Simulation summary

Formula; Space group; System; Theory; Remark; Surface energy per unit area [J m-2]
AgIBr2; C2/m; (100) surface, 11.0 Å film; LDA (VWN); doubtful: it includes the strain energy of another functional's geometry; 0.2
intermetallic Au2Cu2Sn; P4/mbm; (100) facet, 6.9-Å-thick slab; LDA; doubtful: it includes the strain energy of another functional's geometry; 1.3